Simulation summary

## LaWF6 [Fm-3m]
r2SCAN meta-GGA results
cell volume per atom: 20.9 Å3/atom

## RbLi₂F₃ [I4/mmm, #139]
evGW@r2SCAN results
computed lowest direct band-gap energy E_dir: 12.91 eV

## ordered NaBr₀.₅I₀.₅ [R-3m, #166]
RS-DDH results
computed lowest direct band-gap energy E_dir: 5.422 eV

## ordered Na₁.₅Li₀.₅O [P-4m2, #115]
HSE06 hybrid DFT results
computed E_gap: 3.96 eV

## silicon phosphide (SiP) [R-3m, #166], +1% isotropic strain within the (0001) plane
r2SCAN+D3(BJ) results
lattice constant a: 3.552 Å
D_calc: 2.394 g/cc
⟨dNN⟩: 2.267 Å
min. P–1NN distance: 2.267 Å
maximum first-shell P–neighbour separation r_max: 2.267 Å
experiment: unstrained SiP (Cmc21): density 2.4 g/cm³ (powder)

## K₂MgZnSTe₂ [Cm, #8], at the lattice parameters of K₂ZnCdSTe₂
TM results
computed E_gap: 2.19 eV

## V₃GaO₈ [Cm, #8], -3.6% [010] uniaxial strain
DFT (PBEsol) results
remark: without LO-TO splitting
maximum zone-center phonon frequency (no LO-TO splitting): 922 cm^-1

## Mg₂NbO₃ [C2/m, #12]
DFT (PBEsol) results
remark: doubtful: it relaxed to a cell whose proportions differ from the given one's by over 8%
density of electronic states g(E) within roughly 0.4 eV on either side of the Fermi level: 0.333 states/eV per atom
highest zone-center phonon frequency of the computed cell: 555.9 cm^-1